Formula & Functional & Remark & Result \\
\hline
Fe atom at an interstitial site inside a suspended 2H-WS2 monolayer & HSE & a further charge may be stable & most stable charge state for EF at midgap 1 e; most positive stable charge state 1 e; lower end of the range of stable charges -1 e \\
freestanding monolayer 2H-WSe2 under 4% biaxial tension with one Se vacancy & dielectric-dependent range-separated hybrid r²SCAN & - & most stable charge state for EF at midgap 0.00 e; most positive stable charge state 0.00 e; lower end of the range of stable charges -1 e \\
Sn on Se's site in free-standing monolayer 2H-MoSe2 & rev-vdW-DF2 & - & most stable charge state for EF at midgap 0.00 e \\
Ga_Ge in a puckered GeS single layer without substrate & HSE & - & most stable charge state for EF at midgap 0.00 e; most positive stable charge state 1 e; lower end of the range of stable charges -1 e \\
In_BV_N centre in freestanding single-layer hexagonal BN & rev-vdW-DF2 & - & most stable charge state for EF at midgap 0.00 e \\
Rh_Pd in a penta-PdSe2 single layer without substrate & rev-vdW-DF2 & - & most stable charge state for EF at midgap 0.00 e \\
N atom at an interstitial site inside a suspended 2H-MoS2 monolayer & dielectric-dependent range-separated hybrid r²SCAN & - & most stable charge state for EF at midgap 0.00 e; most positive stable charge state 1 e; lower end of the range of stable charges -1 e \\
Mo_Si in free-standing monolayer MoSi2N4 & rev-vdW-DF2 & - & most stable charge state for EF at midgap 0.00 e \\